DFT results

compound  symmetry  method  mean force-constant self-term for Sc [N/m]  mean force-constant self-term for Te [N/m]
Sc5Te3  P63/mcm  r2SCAN  92  124